Within PBEsol, monoclinic GeHfSn₂Si₂N₈ (Pm) is found to have a formation energy referenced to the Pm phases of GeSn₃Si₂N₈ and GeHf₃Si₂N₈ of -6.689 meV atom⁻¹.